## F-covered Si(100)-p(2×1) with all dimers doubly occupied (one F per dimer Si), C atom (bonded to 3 H and N; C-N 1.45 Å; one of 3 alike) of intact adsorbed HfCp(NMe2)3, 0.85 nm⁻² coverage
HSE06 ΔSCF on r2SCAN+rVV10 geometries results
remark: not checked against measurements; partly dissociated, with a bond stretched by over 18%; at best metastable, as a reacted form is lower
C 1s CLS (reference: C bonded to 3 H and 1 N in CpHf(NMe2)3 gas): 0.78 eV

## gaseous AsMe2(NiPr2), name: (diisopropylamino)dimethylarsine
G0W0@ωB97X-D3(BJ)//ωB97X-D3(BJ) results
remark: not checked against measurements
negative of the energy of occupied level 16 relative to vacuum, counted from the highest, degenerate levels grouped: 22.1 eV
negative of the energy of occupied level 17 relative to vacuum, counted from the highest, degenerate levels grouped: 22.7 eV
negative of the energy of occupied level 18 relative to vacuum, counted from the highest, degenerate levels grouped: 23.5 eV
negative of the energy of occupied level 19 relative to vacuum, counted from the highest, degenerate levels grouped: 24.8 eV
negative of the energy of occupied level 20 relative to vacuum, counted from the highest, degenerate levels grouped: 27.5 eV